First-principles data

| Crystal | Space group | System | Theory | Result |
|---|---|---|---|---|
| orthorhombic Cs2YbBr3Cl | Immm | - | PET-OMat-S (machine-learned potential) | mean atomic volume 39.1 Å³ per atom |
| ilmenite-type ZnGeO3 | R-3 | (10-11) surface, 8.2 Å film | DFT-HSE06 | computed minimum direct band gap 3.586 eV |
| tetragonal TaPd | P4/nmm | As substitutional on Ta, substitution level 1/16 | DFT-HSE06 | DOS within ~0.4 eV of E_F 0.359 states/eV per atom |
| Mo5Si3 | C2/c | Au substituting for Mo (6-fold site), 1 in 20 | DFT-HSE06 | energy of substitution 2.49 eV |